First-principles data

formula  space group  system  theory  remark  substitution energy [eV]
BaMgGa  P4/nmm  In incorporated on the Mg sublattice (InMg), 1 in 8  vdW-DF  doubtful: it includes the strain energy of another functional's geometry  -0.33
Sr3Sn2O7  Cmcm  Ag substituting for Sr (8-fold site), 1 in 6  MS0  doubtful: it includes the strain energy of another functional's geometry  7.13
φ-AgIn₂  -  Ca incorporated on the In sublattice (CaIn), 1 in 16  r2SCAN+SOC  -  -1.28
WRuNi₂  I4̄m2  Au incorporated on the Ru sublattice (AuRu), 1 in 8  DFT (r2SCAN)  -  0.62
ordered Ga₀.₇₅Al₀.₂₅Se  P3m1  Bi incorporated on the Se sublattice (BiSe) (site 5 of 8), 1 in 24  rVV10  -  2.08
LuCuO₂  P6₃/mmc  Hf incorporated on the Lu sublattice (HfLu), 1 in 8  MACE-MPA-0 (machine-learned potential)  -  0.07
In₂Bi₂Te₅  P3̄m1  Sn incorporated on the In sublattice (SnIn), 1 in 8  MACE-MPA-0 (machine-learned potential)  doubtful: it includes the strain energy of another functional's geometry  -0.09
RuIr₃  I4/mmm  Pt incorporated on the Ir sublattice (PtIr) (site 2 of 2), 1 in 24  rVV10  doubtful: it includes the strain energy of another functional's geometry  0.27